HISS gives a complex of F at an interstitial site and the Ga vacancy in wurtzite GaN (P6₃mc) (net magnetization 2 μB (q = 0), 1 μB (q = -1)) (remark: the same atoms are lower as another defect; the spin is unsure; such values missed their lab check) an Eem^vert (e⁻ capture, initial q = 0) of 1.27 eV, a vertical electron photoionization energy of the defect in charge state -1 of 2.75 eV, a vertical emission energy for radiative hole capture at charge state -1 of 1.30 eV and a vertical excitation energy from the VBM to the defect level, initial charge state 0 of 2.79 eV.

DD-r2SCAN predicts that Cr on Si's site in Si2N2O (Cmc21) (net spin 3 μB at charge -3 and 4 μB at charge -4) (remark: one charge is never the lowest (negative U); the same atoms are lower as another defect; the spin is unsure; an unsure charge correction; such values missed their lab check) has an Eem^vert (e⁻ capture, initial q = -3) of 0.26 eV, a vertical electron photoionization energy of the defect in charge state -4 of 1.97 eV, a vertical emission energy for radiative hole capture at charge state -4 of 6.08 eV and a vertical excitation energy from the VBM to the defect level, initial charge state -3 of 7.79 eV.

HISS gives Si on Hf's site next to a vacancy of O in monoclinic HfO2 (P21/c) (on the O site with 3 Hf neighbours at a mean 2.08 Å, net spin 1 μB at charge +1 and 0 μB at charge 0, in a metastable form at charge 0) (remark: one charge is never the lowest (negative U); such values missed their lab check) an Eem^vert (e⁻ capture, initial q = +1) of 0.14 eV and a vertical electron photoionization energy of the defect in charge state 0 of 2.61 eV.

DD-r2SCAN gives a complex of H at an interstitial site and O at the N position in wurtzite AlN (net magnetization 1 μB (q = +1), 0 μB (q = 0)) (remark: one charge is never the lowest (negative U); such values missed their lab check) an Eem^vert (e⁻ capture, initial q = +1) of 3.00 eV, a vertical electron photoionization energy of the defect in charge state 0 of 6.00 eV, a vertical emission energy for radiative hole capture at charge state 0 of 0.65 eV and a vertical excitation energy from the VBM to the defect level, initial charge state +1 of 3.65 eV.

r2SCAN gives F on O's site next to a vacancy of Ga in β-Ga2O3 (C2/m) (on the Ga site with 4 O neighbours at a mean 1.84 Å and the O site with 3 Ga neighbours at a mean 1.91 Å, net spin 1 μB at charge -1 and 0 μB at charge -2, in a metastable form at charge -2) (remark: the host also self-traps holes; such energies were too low in their lab check) a vertical emission energy for radiative hole capture at charge state -2 of 0.51 eV and a vertical excitation energy from the VBM to the defect level, initial charge state -1 of 2.53 eV.

HSE06 gives a complex of substitutional Te and substitutional Ge in diamond cubic Si (net magnetization 0 μB (q = +2), 1 μB (q = +1)) (remark: such energies were too low in their lab check) an Eem^vert (e⁻ capture, initial q = +2) of 0.36 eV, a vertical electron photoionization energy of the defect in charge state +1 of 0.41 eV, a vertical emission energy for radiative hole capture at charge state +1 of 0.73 eV and a vertical excitation energy from the VBM to the defect level, initial charge state +2 of 0.78 eV.

HISS predicts that a complex of H at an interstitial site and C at the O position in ZrHfO₄ (Pc) (on the O sublattice with 1 Hf and 2 Zr neighbours, average bond length 2.11 Å, total magnetization 0 μB for q = +3 and 1 μB for q = +2, in a metastable structure at q = +2) (remark: it has rearranged away from the named sites; one charge is never the lowest (negative U); such values missed their lab check) has an Eem^vert (e⁻ capture, initial q = +3) of 0.35 eV and a vertical electron photoionization energy of the defect in charge state +2 of 5.75 eV.

HISS gives Sb on Si's site next to a vacancy of Si in zinc-blende SiGe (F-43m) (an ordered alloy, net spin 0 μB at charge +1 and 1 μB at charge 0) (remark: the same atoms are lower as another defect; a lower electronic state was found; the spin is unsure; such values missed their lab check) an Eem^vert (e⁻ capture, initial q = +1) of 0.82 eV, a vertical electron photoionization energy of the defect in charge state 0 of 1.10 eV, a vertical emission energy for radiative hole capture at charge state 0 of 0.25 eV and a vertical excitation energy from the VBM to the defect level, initial charge state +1 of 0.53 eV.